First-principles data

According to r2SCAN meta-GGA, HfO₂:Zr in the polar orthorhombic phase at 25% cation substitution, the dopants filling adjacent (010) cation planes in turn (Hf₂₄Zr₈O₆₄ cell at its equilibrium lattice parameters) has a calculated band gap (counting any defect levels) of 4.65 eV.

According to optB88-vdW//rev-vdW-DF2, the BH₂OC(CH₃)(CHC(CH₃)(O)) surface species on Rh(111) (remark: the same calculation in rev-vdW-DF2 missed its lab check; some starts fell apart, so it may be short-lived) has an adsorption energy E_ads (negative = bound) of -1.62 eV and a ΔE_form (ref. BH₃(g), H₂O(g), CH₄(g), H₂(g)) of 1.85 eV.

According to PBEsol ΔSCF on r²SCAN+rVV10 geometries, a surface O atom (bonded to 3 Mg, and to Hf of the adsorbate; 0.1 Å above the adsorbate-free surface's top heavy atom) beside the adsorbed product of the step O-H* + HfCl4 → O-HfCl3* + HCl on MgO(111) (hydroxylated, bridging OH: 13.1 nm⁻²) (adsorbate coverage of 1.09 per nm²) (remark: its lab check passed, but had no case like this; the product may have lower forms) has an O 1s BE (vs. E_vac of the adsorbate-free surface, one-point calibration to experiment) of 532.69 eV and an O 1s binding energy shift relative to the substrate peak of 0.33 eV.

At the PBEsol on rescaled r²SCAN geometries level, the aluminum–oxygen pair, where aluminum replaces silicon and oxygen is displaced from the center of a vacant nickel site, in NiSi (space group Pnma) (MnP prototype, 96 atoms in the defect-free supercell) (remark: not checked against measurements; may include binding to the vacancy beside O) shows a maximum binding energy among the configurations examined (attraction positive) of 0.589 eV.

According to PBEsol ΔSCF on r²SCAN+rVV10 geometries, a C atom (in C9H17HfN2; bonded to H, 2 C and Hf; one of 5 alike) of the adsorbed product of the step N-H* + HfCp(NMe2)3 → N-Hf(C5H5)(NMe2)2* + HNMe2 on β-Si₃N₄ (0001) with surface densities of 6.0 nm⁻² for NH₂ and 6.0 nm⁻² for NH (adsorbate coverage of 0.67 per nm²) (remark: not checked against measurements; the product may have lower forms) has a C 1s BE shift from gas-phase CpHf(NMe2)3 (reference atom: C bonded to H, 2 C and Hf) of -0.93 eV.

According to B2GP-PLYP-D3(BJ)//ωB97X-D3(BJ), the gas-phase dissociative ionization e⁻ + Sn(OH)(dmap) → Sn(dmap) + OH⁺ + 2 e⁻ (dmap: 1-dimethylamino-2-propoxo) (remark: not checked against measurements) has an Eth (thermochemical, 0 K) of 17.07 eV.

According to ωB97M-V//r²SCAN+rVV10, the reaction Zr* + 4 F* + 2 Hacac(g) → ZrF2(acac)2(g) + 2 HF(g) at the added Zr atom (originally bonded to 6 F) on β-ZrF₄(100) plus one ZrF₄ formula unit (in-plane supercell area: 1.54 nm2) (remark: r2SCAN+rVV10 missed its lab check on which materials etch) has an overall reaction energy, normalised to the number of atoms removed of 1.44 eV.

According to a collision-limit estimate on r²SCAN-D4//PBE0-D3(BJ), the gas-phase reaction Ti(OH)4 → Ti(OH)3 + OH (remark: not checked against measurements) has an upper limit of log10 k∞ (k∞ in s⁻¹) at 200 °C of -31.9, an upper limit of log10 k∞ (k∞ in s⁻¹) at 300 °C of -23.2 and an upper limit of log10 k∞ (k∞ in s⁻¹) at 400 °C of -17.1.

According to r²SCAN+rVV10, a t-Hf₀.₅Zr₀.₅O₂ (112) slab in vacuum (P42/nmc, 8 cation layers) (indexed with a = 3.6 Å, b = 3.6 Å, c = 5.2 Å, alternating Hf/Zr planes, (1×2) surface cell, unpassivated) (remark: not checked against measurements; the film left that phase as it relaxed, and what it became depends on the search) has an excess normal force per unit width per face along the 5.06 Å cell edge (positive in tension) of -2.81 N/m, an excess in-plane normal force per unit width per face perpendicular to the 5.06 Å cell edge (positive in tension) of -0.31 N/m and a magnitude of the excess shear stress per face along the 5.06 Å cell edge of 0.01 N/m.

According to r²SCAN+rVV10, Tb-doped monoclinic HfO₂ (P21/c) with Tb on 12.5% of cation sites and charge-compensating vacancies on 3.12% of O sites (0 GPa, Hf₂₈Tb₄O₆₂ quasirandom supercell, single configuration) has a mean Bader charge on Tb atoms of 2.20 e, a mean Bader charge on Hf atoms of 2.71 e and a mean Bader charge on O atoms of -1.37 e.

According to r²SCAN+rVV10, a bilayer of H-WSTe (S-W-Te from the bottom) on WSe2 midway between AbA BcB and AbA CaC stacking (registry given bottom first, anions in caps, strained to a shared lattice constant a) (remark: not checked against measurements) has a stacking energy relative to AbA BcB of 18.98 meV per unit cell, a distance from the top atomic plane of the lower layer to the bottom atomic plane of the upper layer of 3.255 Å and a potential step (top vacuum minus bottom vacuum) of 1407.6 mV.

At the transition-state theory on RPBE with r²SCAN+rVV10's prefactor level, a lone Ru adatom on an Mo-doped Ru(0001) surface (1/4 of top-layer sites substituted) (remark: not checked against measurements; the added element's arrangement is assumed) shows a jump rate per path along the easiest diffusion direction at 25 °C of 200 s⁻¹, a jump rate per path along the easiest diffusion direction at 100 °C of 24000 s⁻¹, a jump rate per path along the easiest diffusion direction at 250 °C of 5.5e+06 s⁻¹ and a jump rate per path along the easiest diffusion direction at 400 °C of 1.1e+08 s⁻¹.

According to optB88-vdW//rev-vdW-DF2, the reaction Al(CH3CH(CH2)CH3)2(CH3CH(CH3)O)* → Al(CH3CH(CH2)CH3)(CH3CH(CH3)O)* + CH3CH(CH2)CH3* on Al-terminated γ-TiAl(110) (remark: the same calculation in rev-vdW-DF2 missed its lab check) has an activation energy from the adsorbed reactant of 0.09 eV and an Ea,app (from the gas-phase reactant) of -2.07 eV.

At the optB88-vdW//r²SCAN+rVV10 level, the reaction O-H* + Si3H8 → O-SiH2(SiH3)* + SiH4 on a-Al₂O₃ slab with 7.2 surface OH per nm² (1.11 nm² periodic slab model) (remark: r2SCAN+rVV10 missed its lab check on barriers; a higher saddle may lie on the way; one patch of a glass that a learned potential made; other bonds change too; the slab has a lower form) shows an apparent barrier (transition state vs. separated reactants) of 0.19 eV.

According to r²SCAN+rVV10, polar Pca2₁ HfO₂ with cation-site fractions of 12.5% Sc and 12.5% Nb (stress-free, single Hf₂₄Sc₄Nb₄O₆₄ special quasirandom structure, collective polarization reversal through the Pbcm intermediate with oxygen crossing the cation planes) has a cell volume per cation at the saddle point of 32.05 Å^3 and a calculated band gap (at the transition state) of 3.49 eV.

According to DD-r²SCAN, a vacancy–F defect pair (VGa–FN) in GaN (overall spin moment 2 μB when the defect charge is +1, 1 μB when it is 0) (remark: the spin is unsure) has a total mass-weighted distortion ΔQ (+1/0) of 1.80 amu^½ Å and a maximum atomic displacement between charge states +1 and 0 of 0.13 Å.

According to ωB97X-D3(BJ), the product complex of the gas-phase protolysis MoCp(CO)2(NO) + HI → MoI(CO)2(NO) + CpH (singlet) has a r(H–C) for the bond made in the reaction of 1.10 Å and a Mayer bond order of the new H–C bond made by the reaction of 0.93.

At the rev-vdW-DF2 level, CH₃N(CH₂)CH₃ adsorbate on Ni-terminated δ-Ni₂Si(100) (lattice axes b < a < c) shows a net Bader charge of the adsorbate of -0.06 e, an adsorption-induced work function shift Δφ for a surface area of 1.05 nm² per adsorbate of -0.97 eV and a highest adsorbate normal-mode frequency (harmonic approximation) of 3031 cm-1.

According to ωB97M-V//PBE0-D3(BJ), the gas-phase reaction La(OMe)3 + NH3 → La(NH2)(OMe)2 + MeOH (remark: not checked against measurements) has a reaction enthalpy at 298 K of 85.6 kJ mol⁻¹, a ΔG (298 K, 1 bar) of 82 kJ mol⁻¹, a ΔG (500 K, 1 bar) of 77 kJ mol⁻¹ and a ΔG (700 K, 1 bar) of 72 kJ mol⁻¹.

At the B3LYP-D4/C-PCM with no outer waters level, the aqueous [Ta(C₂O₄)(OH)₃(H₂O)] complex (distorted octahedral, singlet, ligand bound by 2 carboxyl O; ligand, in any protonation state: oxalate) shows a d(O–H) of the most positively charged hydrogen of 0.972 Å, a zero-point energy (ZPE) of 231.6 kJ mol⁻¹ and a CN(Ta) of 6.

According to HSE06 on r²SCAN geometries, a Ga atom (bonded to 5 O; to 4 O without the defect; 3.80 Å from the defect) at interstitial H (charge -1; as a hydroxyl; nearest metals In at 2.4 Å, In at 2.5 Å, Ga at 2.8 Å, In at 2.9 Å and In at 3.0 Å) in amorphous In-Ga mixed oxide with a molar In-to-Ga ratio of 1:1 (remark: such values missed their lab check; a learned potential made the glass; it may ionize in a larger cell; metals trap two of the electrons, and in HSE06 such forms are almost never as stable as charge +1; includes a lasting rearrangement of the glass) has a gallium-71 quadrupolar coupling C_Q of 21.3 MHz.

At the DFT (PBEsol) level, polar orthorhombic (Pca21) HfO2 with Sr on 3.12% of the cation sites and compensating vacancies on 1.56% of the O sites ((001) film at +2% biaxial strain, one quasi-random Hf31SrO63 cell, single domain, axis 1 the long one and 3 along the polarization as counted from fluorite) (remark: not checked against measurements) shows a stiffness matrix element C44 of 81 GPa, a stiffness matrix element C55 of 63 GPa and a stiffness matrix element C66 of 99 GPa.

According to r²SCAN+rVV10, a t-ZrO₂ (112) slab in vacuum (P42/nmc, 8 cation layers) (indices for (a, b, c) = (3.6, 3.6, 5.2) Å, 3 NH₃(ads) per 37 Å² on each side) (remark: not checked against measurements; it may have no barrier to the lower form; only metastable) has a ⟨q_Bader⟩ of cations in cation layer 1 (surface layer = 1, average of both faces) of 2.65 e, a ⟨q_Bader⟩ of cations in cation layer 2 (surface layer = 1, average of both faces) of 2.68 e, a ⟨q_Bader⟩ of cations in cation layer 3 (surface layer = 1, average of both faces) of 2.69 e and a ⟨q_Bader⟩ of cations in cation layer 4 (surface layer = 1, average of both faces) of 2.69 e.

According to r²SCAN+rVV10, pyridine adsorbed on hydroxylated bixbyite Y2O3(111), with 3.1 bridging OH per nm² (adsorbed as the whole molecule, 0.52 per square nanometre) has a net Bader charge of the adsorbate of -0.03 e and a ΔE_vac on adsorption of -0.27 eV.

At the r²SCAN-D4//ωB97X-D3(BJ) level, the dissociative (e,2e) reaction of gas-phase CF₃OCH₃ leading to neutral CF₃OCH₂ and the H⁺ ion (parent molecule: methyl trifluoromethyl ether) shows an Eth (thermochemical, 0 K) of 17.66 eV.

According to r2SCAN meta-GGA, the (010) 180° domain wall in orthorhombic Pca21 HfO₂ (with the tetragonal pattern reversed and the polar layers shifted by half a cell) (remark: not checked against measurements) has a polarization step across the wall, oxygen staying in its cation tetrahedron of 104.2 μC/cm2.

At the transition-state theory on optB88-vdW//r²SCAN+rVV10 level, the reaction [C4H9S]* + Hf(NMe2)4 → NMe2* + [C4H9S]Hf(NMe2)3 (Hf(NMe2)4 = tetrakis(dimethylamido)hafnium) at a full inhibitor layer of butanethiol (bound by BuSH + OH* → C4H9S* + H2O; 5.2 per nm²), less one molecule per cell, on a-InGaZnO₄ slab with 6.9 surface OH per nm² (1.16 nm² surface unit cell, gas-phase pressure of 10 Pa) (remark: not checked against measurements; from a constrained structure, not a true saddle; one patch of a glass that a learned potential made; the slab has a lower form; with estimated vibrations) shows a log10(r_net / s⁻¹) per site at 150 °C, competing reactions neglected of -15.1, a log10(r_net / s⁻¹) per site at 250 °C, competing reactions neglected of -13.2 and a log10(r_net / s⁻¹) per site at 350 °C, competing reactions neglected of -11.9.

At the HSE06 on r²SCAN geometries level, the 91 O atoms in amorphous 2:1:2 indium-gallium-zinc oxide (quenched sample no. 1, free of defects) (remark: such values missed their lab check; a learned potential made the glass) shows a mean abs(C_Q) of O-17 over all sites of 3.31 MHz, a ¹⁷O QCC C_Q (mean magnitude over the 37 oxygen atoms coordinated to 3 metal centers) of 4.62 MHz and a ¹⁷O QCC C_Q (mean magnitude over the 54 oxygen atoms coordinated to 4 metal centers) of 2.41 MHz.

At the r²SCAN+rVV10//rev-vdW-DF2 level, the step in which adsorbed HCOOH and adsorbed Cl react to give adsorbed HCOO and adsorbed HCl on Mo(321) (remark: the same calculation in rev-vdW-DF2 missed its lab check) shows an energy barrier measured from the isolated adsorbed reactants of 1.68 eV.

At the DFT (PBEsol) level, pseudomorphic Fe on the (110) surface of fcc Co (remark: the same calculation in r2SCAN+rVV10 missed its lab check on wetting) shows an energy cost per film atom of growing monolayer 1 from strain-free bulk metal (negative when wetting is favoured) of 0.01 eV, an energy cost per atom of growing monolayer 2 from strain-free bulk metal of 0.20 eV, an energy cost per atom of growing monolayer 3 from strain-free bulk metal of 0.14 eV, an excess surface energy of the monolayer-covered substrate over the bare substrate, bulk-metal reference of 0.02 J/m2, an average energy per atom to desorb the whole first monolayer as free atoms of 5.64 eV and a first-monolayer subsurface energy relative to the surface overlayer, per atom (negative if burial is favoured) of 0.09 eV.

According to HSE06 ΔSCF on r²SCAN geometries, a Ga atom (neighbours O at 1.86, 1.87, 1.89, 2.07 and 2.21 Å; nearest metal Ga at 2.72 Å; 3.47 Å from the defect) at interstitial H (charge +1; as a hydroxyl; nearest metals Ga at 2.3 Å, Ga at 2.6 Å, Ga at 2.6 Å, Ga at 2.7 Å and Ga at 2.9 Å) in amorphous In-Ga oxide (In:Ga = 1:5) (remark: not checked against measurements; a learned potential made the glass; without the cell's charged background, about 0.2 eV higher per unit of positive charge) has an EB(Ga 2p) − ⟨EB(Ga 2p, defect-free film)⟩ of 0.70 eV.

At the PBEsol + Boltzmann transport with a constant mean free path level, Li₂AuTl (space group F-43m) (r2SCAN lattice parameters and atomic positions) (remark: the same calculation in r2SCAN missed its lab check; the lattice has imaginary phonons at 295 K in one or more functionals) shows an effective carrier density derived from the magnitude of the averaged Hall coefficient at 295 K of 10.5 ×10²² cm⁻³ and a μH(295 K) per nm of mean free path of 0.560 cm²/(V s).